## 8H-ZnS, Sb_S defect (site 4 of 4), x_Sb = 4.17%
LDA results
remark: doubtful: the moment doesn't fit the electron count, so bands are partly filled on this k-mesh
M_tot per cell: 0.750 Bohr magnetons
largest on-site spin moment: 0.310 Bohr magnetons